Computed values

Task: estimate the transition-state theory with Eckart tunneling on ωB97M-V//ωB97X-D3(BJ) result for the gas-phase protolysis Mo(N(CH3)2)4 + CH3OH → Mo(N(CH3)2)3(CH3O) + HN(CH3)2 (remark: this method missed its lab check on rates).
Answer: log10 k at 100 °C (high-pressure limit, k in cm³ molecule⁻¹ s⁻¹) -16.2, log10 k at 200 °C (high-pressure limit, k in cm³ molecule⁻¹ s⁻¹) -15.8, log10 k at 300 °C (high-pressure limit, k in cm³ molecule⁻¹ s⁻¹) -15.5 and log10 k at 400 °C (high-pressure limit, k in cm³ molecule⁻¹ s⁻¹) -15.3

Q: What does transition-state theory with Eckart tunneling on PW6B95-D3(BJ)//ωB97X-D3(BJ) give for the gas-phase formation of SiH₂ICH₂CH₃ and Zn(C₂H₅)I from SiH₂I₂ and Zn(C₂H₅)₂ via ligand exchange (remark: not checked against measurements)?
A: The log10 k at 100 °C (high-pressure limit, k in cm³ molecule⁻¹ s⁻¹) is -23.0, the log10 k at 200 °C (high-pressure limit, k in cm³ molecule⁻¹ s⁻¹) is -21.5, the log10 k at 300 °C (high-pressure limit, k in cm³ molecule⁻¹ s⁻¹) is -20.5 and the log10 k at 400 °C (high-pressure limit, k in cm³ molecule⁻¹ s⁻¹) is -19.8.

Q: What does transition-state theory with Eckart tunneling on ωB97M-V//ωB97X-D3(BJ) (ωB97X-V for some structures) give for the gas-phase abstraction Ni(tmeda)Cl2 + SiH3 → Ni(tmeda)Cl + SiH3Cl (tmeda: tetramethylethylenediamine) (remark: not checked against measurements; in ωB97M-V at 300 °C it's limited by collisions, so only an upper bound; overstated, as the saddle lies below the reactants)?
A: The log10 k at 100 °C (high-pressure limit, k in cm³ molecule⁻¹ s⁻¹) is -9.4, the log10 k at 200 °C (high-pressure limit, k in cm³ molecule⁻¹ s⁻¹) is -9.3, the log10 k at 300 °C (high-pressure limit, k in cm³ molecule⁻¹ s⁻¹) is -9.3 and the log10 k at 400 °C (high-pressure limit, k in cm³ molecule⁻¹ s⁻¹) is -9.2.

Q: What does transition-state theory with Eckart tunneling on ωB97M-V//ωB97X-D3(BJ) give for the reaction HfCl₄(g) + SiHCl₃(g) → Hf(SiCl₃)Cl₃(g) + HCl(g) (remark: not checked against measurements)?
A: The log10 k at 100 °C (high-pressure limit, k in cm³ molecule⁻¹ s⁻¹) is -42.6, the log10 k at 200 °C (high-pressure limit, k in cm³ molecule⁻¹ s⁻¹) is -36.6, the log10 k at 300 °C (high-pressure limit, k in cm³ molecule⁻¹ s⁻¹) is -32.7 and the log10 k at 400 °C (high-pressure limit, k in cm³ molecule⁻¹ s⁻¹) is -29.9.

Task: estimate the transition-state theory with Eckart tunneling on PW6B95-D3(BJ)//ωB97X-D3(BJ) result for the gas-phase reaction Al(C₂H₅)₃ + HI → Al(C₂H₅)₂I + C₂H₆ (remark: the same calculation in ωB97M-V missed its lab check on rates; overstated, as the saddle lies below the reactants).
Answer: log10 k at 100 °C (high-pressure limit, k in cm³ molecule⁻¹ s⁻¹) -12.5, log10 k at 200 °C (high-pressure limit, k in cm³ molecule⁻¹ s⁻¹) -12.7, log10 k at 300 °C (high-pressure limit, k in cm³ molecule⁻¹ s⁻¹) -12.8 and log10 k at 400 °C (high-pressure limit, k in cm³ molecule⁻¹ s⁻¹) -12.8

Task: estimate the transition-state theory with Eckart tunneling on PBE0-D3(BJ)//ωB97X-D3(BJ) result for the AlCl₂ + SiCl₄ abstraction channel of the gas-phase AlCl₃ + SiCl₃ reaction.
Answer: log10 k at 100 °C (high-pressure limit, k in cm³ molecule⁻¹ s⁻¹) -18.6, log10 k at 200 °C (high-pressure limit, k in cm³ molecule⁻¹ s⁻¹) -17.8, log10 k at 300 °C (high-pressure limit, k in cm³ molecule⁻¹ s⁻¹) -17.3 and log10 k at 400 °C (high-pressure limit, k in cm³ molecule⁻¹ s⁻¹) -17.0

Task: estimate the transition-state theory with Eckart tunneling on r2SCAN-D4//ωB97X-D3(BJ) result for the gas-phase abstraction pathway from MoI₄ + H to MoI₃ + HI (remark: not checked against measurements; in ωB97M-V at 300 °C it's limited by collisions, so only an upper bound; a lower saddle may exist; overstated, as the saddle lies below the reactants).
Answer: log10 k at 100 °C (high-pressure limit, k in cm³ molecule⁻¹ s⁻¹) -8.7, log10 k at 200 °C (high-pressure limit, k in cm³ molecule⁻¹ s⁻¹) -8.6, log10 k at 300 °C (high-pressure limit, k in cm³ molecule⁻¹ s⁻¹) -8.6 and log10 k at 400 °C (high-pressure limit, k in cm³ molecule⁻¹ s⁻¹) -8.5

Task: estimate the transition-state theory with Eckart tunneling on r2SCAN-D4//ωB97X-D3(BJ) result for the gas-phase formation of TaH(CH₃)₂Cl₂ and AlH₂(CH₃) from Ta(CH₃)₃Cl₂ and AlH₃ via ligand exchange (remark: not checked against measurements; one step's saddle wasn't found in DFT; overstated, as the saddle lies below the reactants).
Answer: log10 k at 100 °C (high-pressure limit, k in cm³ molecule⁻¹ s⁻¹) -9.4, log10 k at 200 °C (high-pressure limit, k in cm³ molecule⁻¹ s⁻¹) -9.4, log10 k at 300 °C (high-pressure limit, k in cm³ molecule⁻¹ s⁻¹) -9.7 and log10 k at 400 °C (high-pressure limit, k in cm³ molecule⁻¹ s⁻¹) -10.0